formula, case, theory, remark, "common logarithm of the net per-site reaction rate in s⁻¹ at 150 °C, competition from other reactions ignored", "common logarithm of the net per-site reaction rate in s⁻¹ at 250 °C, competition from other reactions ignored", "common logarithm of the net per-site reaction rate in s⁻¹ at 350 °C, competition from other reactions ignored", "common logarithm of the net per-site reaction rate in s⁻¹ at 450 °C, competition from other reactions ignored"
"SiO2 (amorphous, dried, strained exposed Si, 1.4 free OH/nm²)", "reaction PCl3 → PCl2* + Cl* (opening one of the surface's Si-O bonds), lateral cell area 1.45 nm², under 10 Pa of gas", transition-state theory on ωB97M-V//r2SCAN+rVV10, "r2SCAN+rVV10 missed its lab check on sticking probabilities; one patch of a glass that a learned potential made; the product can fall back, so it assumes a further step that takes 1 s; the slab has a lower form", -1.3, -1.2, -1.3, -2.6